DFT results

r²SCAN run on barium strontium oxide (BaSrO2) in P63/mmc, #194 finished: magnetization M = 0.00 Bohr magnetons per atom
GGA-PBE run on lead tin fluoride (Pb2SnF6) in C2/m, #12 finished: magnetization M = 0.00 Bohr magnetons per atom